vacuum-separated Hf₀.₅Zr₀.₅O₂ (111) slab containing 6 cation layers and constructed from the monoclinic structure (space group P21/c), Hf and Zr in alternate planes, bare, doped with 2 N for O and 1 O vacancy per 49 Å² cell, dopants in the outermost cation layer / r²SCAN+rVV10 (remark: not checked against measurements) / mean number of cations bound to N 4 / mean bond length of N 2.135 Å / mean Bader charge of N -1.69 e / shortest distance from N to N 3.71 Å / shortest distance from N to O vacancy 2.29 Å / mean change in the bond vectors far from the dopants 0.01 Å